DFT results

Formula; Symmetry; Case; Theory; Electron affinity (EA) [eV]
RbScO2; I-42d; (110) surface, d_slab = 10.5 Å; DFT (PBEsol); 1.5